When orthorhombic Ti$_3$Ge(1 1 0) (Cmcm, no. 63) (10.0 Å thick) is calculated with HSE12s, the mean density of states in a window of roughly ±0.2 eV centred on E$_F$ is 0.705 states/eV per atom.

When Sc substituting for Cu in CuPN2 (I-42d) (1 in 8) is calculated with SCAN+rVV10 (remark: doubtful: the moment doesn't fit the electron count, so bands are partly filled on this k-mesh), the total spin magnetic moment of the cell is 1.678 μB and the maximum local spin moment is 0.647 μB.